{"formula": "methylated amorphous SiO2 (a model of SiOCH), with 2.8 Si-CH3 and 1.4 OH per nm²", "case": "inhibitor layer of (tert-butyl)(dimethylamino)dimethylsilane (bound by SiMe2(tBu)(NMe2) + H* → SiC6H15* + C2H7N), 1.45 nm² cell", "xc": "optB88-vdW//r2SCAN+rVV10", "remark": "r2SCAN+rVV10 missed its lab check on layers' densities and losses; one more molecule would fit; one patch of a glass that a learned potential made; the slab may have a lower form", "reaction energy per additional molecule on increasing the coverage from 0 to 0.7 nm⁻² [eV]": -1.21, "reaction energy per additional molecule on increasing the coverage from 0.7 to 1.4 nm⁻² [eV]": -0.49}